Simulation summary

HSE12s predicts that a neutral Rh vacancy in Ru4Rh3 (P63/m) (28-atom cell) has a density of states within about 0.4 eV of the Fermi level of 0.811 states/eV per atom. HSE06+D3(BJ) gives a $\mathrm{Sb_{Sn}}$ center in trigonal Pt$_{2}$Se$_{8}$SnTi (P3m1) (1 in 4) a density of states within about 0.4 eV of the Fermi level of 0.158 states/eV per atom. WC predicts that tetragonal Fe$_{6}$MnNiPt$_{2}$ (P4mm) (remark: doubtful) has a density of states within about 0.4 eV of the Fermi level of 1.044 states/eV per atom, a spin polarisation near the Fermi level of -20.67 % and a largest spin moment on one atom of 2.777 μB. DFT-PBEsol gives a $\mathrm{Li_{Ag}}$ center (4-fold site) in orthorhombic Ag$_{2}$Al$_{2}$La (Cmme) (1 in 12) a density of states within about 0.4 eV of the Fermi level of 0.624 states/eV per atom.